First-principles data

r²SCAN+D3(BJ) run on trigonal In5GaSe3S3 (P3m1, trigonal), biaxially strained by +2.25% in the (0001) plane finished: total energy per atom referenced to zero strain = 7.922 meV per atom, mean in-plane stress (negative in compression) = 2.011 GPa
GGA-PBEsol run on monoclinic Ba2Bi2O2S3 (C2/m, monoclinic), -2.25% biaxial (100) strain at constant perpendicular cell length finished: total energy per atom referenced to zero strain = 8.258 meV per atom, mean in-plane stress (negative in compression) = -2.607 GPa
GGA-PBEsol run on rhombohedral AgAlS2 (R-3m, rhombohedral), -2.4% uniaxial deformation along [1-100] finished: total energy per atom referenced to zero strain = 3.140 meV per atom, uniaxial stress (+ tensile, − compressive) = -2.095 GPa
r2SCAN meta-GGA run on BeZnTe2 (P-4m2), -0.75% uniaxial strain along [001] finished: total energy per atom referenced to zero strain = 0.106 meV per atom, uniaxial stress (+ tensile, − compressive) = -0.397 GPa
r²SCAN+D3(BJ) run on solid hydrogen peroxide (HO), biaxially strained by +0.8% in the (110) plane finished: total energy per atom referenced to zero strain = 0.143 meV per atom, mean in-plane stress (negative in compression) = 0.382 GPa
r²SCAN+D3(BJ) run on alpha-SeO2, biaxially strained by -1% in the (001) plane finished: total energy per atom referenced to zero strain = 0.578 meV per atom, mean in-plane stress (negative in compression) = -0.652 GPa
PET-MAD-S 1.6 (machine-learned potential) run on trigonal ordered Sn0.0625Ge0.75Si0.1875 (P3m1, trigonal), +3% biaxial (0001) strain at constant perpendicular cell length finished: total energy per atom referenced to zero strain = 19.26 meV per atom, mean in-plane stress (negative in compression) = 4.178 GPa
GGA-PBEsol run on 8H-SiC (P63mc), +0.5% biaxial strain in the (0001) plane finished: total energy per atom referenced to zero strain = 0.925 meV per atom, mean in-plane stress (negative in compression) = 2.915 GPa
r2SCAN meta-GGA run on trigonal BaCa2P2 (P-3m1, trigonal), +1.5% uniaxial deformation along [11-20] finished: total energy per atom referenced to zero strain = 1.182 meV per atom, uniaxial stress (+ tensile, − compressive) = 0.819 GPa
DFT-LDA run on monoclinic ordered Sb2Se2Te0.5S0.5 (P2/m, monoclinic), biaxially strained by -0.5% in the (001) plane finished: total energy per atom referenced to zero strain = 0.386 meV per atom, mean in-plane stress (negative in compression) = -0.451 GPa
r²SCAN+SOC run on tetragonal ordered Cd0.4Zn0.6Te (I-4m2, tetragonal), +3.6% shear, axes [100] and [001] finished: total energy per atom referenced to zero strain = 3.235 meV per atom, shear stress = 0.924 GPa
PET-OMat-S (machine-learned potential) run on trigonal Be3Hg2ZnS6 (P3m1, trigonal), biaxially strained by -3.6% in the (0001) plane finished: total energy per atom referenced to zero strain = 19.13 meV per atom, mean in-plane stress (negative in compression) = -4.610 GPa
TPSS run on orthorhombic ordered Sc0.25Ga0.5Al0.25N (Cmmm, orthorhombic), biaxially strained by +2% in the (010) plane finished: total energy per atom referenced to zero strain = 7.456 meV per atom, mean in-plane stress (negative in compression) = 6.118 GPa
GGA-PBEsol run on tetragonal ordered Si0.5Ge0.5 (P4322, tetragonal), +1.2% uniaxial deformation along [001] finished: total energy per atom referenced to zero strain = 1.038 meV per atom, uniaxial stress (+ tensile, − compressive) = 1.319 GPa
DFT-LDA run on orthorhombic Al4CO4 (Cmc21, orthorhombic), biaxially strained by +1% in the (001) plane finished: total energy per atom referenced to zero strain = 1.849 meV per atom, mean in-plane stress (negative in compression) = 2.439 GPa
r2SCAN meta-GGA run on NaLiCdO2 (C2/m), +0.75% biaxial strain in the (001) plane finished: total energy per atom referenced to zero strain = 0.594 meV per atom, mean in-plane stress (negative in compression) = 0.968 GPa
r2SCAN meta-GGA run on monoclinic IrN2 (P21/c, monoclinic), -1.5% uniaxial deformation along [100] finished: total energy per atom referenced to zero strain = 4.904 meV per atom, uniaxial stress (+ tensile, − compressive) = -11.54 GPa
r2SCAN meta-GGA run on monoclinic Sr2AuBiO6 (C2/m, monoclinic), +1.6% biaxial (010) strain at constant perpendicular cell length finished: total energy per atom referenced to zero strain = 5.507 meV per atom, mean in-plane stress (negative in compression) = 3.521 GPa
r²SCAN+SOC run on orthorhombic Rb2PdS2 (Immm, orthorhombic), +1% uniaxial deformation along [100] finished: total energy per atom referenced to zero strain = 0.754 meV per atom, uniaxial stress (+ tensile, − compressive) = 0.911 GPa
r2SCAN meta-GGA run on monoclinic ordered In0.5Al0.25Ga0.25P0.5Sb0.5 (Cm, monoclinic), biaxially strained by -2.4% in the (010) plane finished: total energy per atom referenced to zero strain = 12.72 meV per atom, mean in-plane stress (negative in compression) = -3.176 GPa
GGA-PBEsol run on hexagonal GaP, -0.8% uniaxial deformation along [11-20] finished: total energy per atom referenced to zero strain = 0.673 meV per atom, uniaxial stress (+ tensile, − compressive) = -1.140 GPa
r2SCAN meta-GGA run on B2 CoGa (Pm-3m, cubic), +1% uniaxial deformation along [001] finished: total energy per atom referenced to zero strain = 0.439 meV per atom, uniaxial stress (+ tensile, − compressive) = 0.990 GPa
optPBE-vdW run on monoclinic NbAs2 (C2/m, monoclinic), biaxially strained by +0.5% in the (001) plane finished: total energy per atom referenced to zero strain = 0.675 meV per atom, mean in-plane stress (negative in compression) = 1.306 GPa
PBEsol+D3(BJ) run on rhombohedral double perovskite Ba2BiSbO6, biaxially strained by -2% in the (0001) plane finished: total energy per atom referenced to zero strain = 8.864 meV per atom, mean in-plane stress (negative in compression) = -4.537 GPa